InMnCsCl₆ (No. 149), (112̄0) slab, 6.5 Å thick film
functional: HSE06 hybrid DFT
computed band gap: 4.2 eV

PtLaMg₂ (No. 63), point defect Li_Mg, 1-in-12 replacement
functional: DFT (PBEsol)
near-Fermi-level density of states (DOS, window half-width ≈ 0.4 eV): 0.579 states/eV per atom

Ru₆Ti₂B (No. 225)
functional: PET-MAD-S 1.6 (machine-learned potential)
Voigt–Reuss–Hill shear modulus: 30.28 GPa
isotropic Young's modulus in the Voigt–Reuss–Hill (VRH) scheme: 87.22 GPa
elastic modulus C11: 244.6 GPa
elastic modulus C12: 242.8 GPa
elastic modulus C44: 96.62 GPa
largest normal-mode wavenumber at the simulation cell's Brillouin-zone center: 700.4 1/cm

Cu₃AsS₄ (No. 215), point defect F_S, 1-in-16 replacement
functional: r2SCAN meta-GGA
substitution energy: -2.2 eV

YGaGe (P3m1), neutral Y vacancy, 24-atom cell
functional: r2SCAN meta-GGA
near-Fermi-level density of states (DOS, window half-width ≈ 0.4 eV): 0.266 states/eV per atom

ordered In₀.₅Al₀.₅S (No. 5), (100) slab, 5.0 Å thick film
functional: HSEsol
conduction band minimum below the vacuum level: 2.7 eV

Ti2MoAu (Fm-3m), neutral Ti vacancy, 32-atom cell, from the pure elements
functional: r2SCAN-L
remark: doubtful: it includes the strain energy of another functional's geometry
formation energy E_f: 2.2 eV

Bi4Ta2O11 (P-1)
functional: r2SCAN meta-GGA
computed maximum bandgap in the neighbourhood of the Fermi energy: 3.288 eV
computed energy gap between occupied and unoccupied states: 3.288 eV

AlGaSe₃ (No. 36), 2D slab, number of layers: 3
functional: r2SCAN+D3(BJ)
computed band gap: 2.3 eV

Ti2Si (P63/mmc), (10-10) surface, 15.2 Å film
functional: HSEsol
remark: doubtful: it includes the strain energy of another functional's geometry
surface formation energy: 2.8 J m-2

MoO₃ (No. 1), point defect Vac_Mo⁰ (site 3 of 4), 32-atom supercell
functional: HSE06 hybrid DFT
computed maximum bandgap in the neighbourhood of the Fermi energy: 2.304 eV
computed energy gap between occupied and unoccupied states: 2.304 eV
total spin magnetic moment of the cell: 4 μ_B
maximum spin magnetic moment on a single atom: 1.408 μ_B
observed: undoped MoO3 (Pnma): optical gap = 3.05 eV

Ni₂PdSi₂ (No. 127), point defect Vac_Ni⁰, 30-atom cell, chemical potentials of the pure elements
functional: DFT-LDA
remark: doubtful: it includes the strain energy of another functional's geometry
formation energy E_f: 1.3 eV

TiTe (No. 129), point defect Nᵢ⁰, 32-atom supercell
functional: r2SCAN+D3(BJ)
maximum atomic displacement in the host lattice: 0.212 Å

CsHBr₂ (No. 140)
functional: DFT (PBEsol)
elastic modulus C44: 4.84 GPa
largest normal-mode wavenumber at the simulation cell's Brillouin-zone center: 1006 1/cm
polycrystalline Poisson's ratio ν (Hill average): 0.307
polycrystalline longitudinal sound velocity: 2.205 km/s
S-wave velocity of the polycrystalline material: 1.164 km/s
Debye temperature ΘD from the average sound velocity: 120.1 K

MgIn8Bi6 (R-3), neutral In interstitial, 30-atom cell
functional: r2SCAN meta-GGA
maximum atomic displacement in the host lattice: 0.898 Å

CuAu₂Pd₂ (No. 12), (110) slab, 14.1 Å thick film
functional: DFT (PBEsol)
surface formation energy: 1.7 J m-2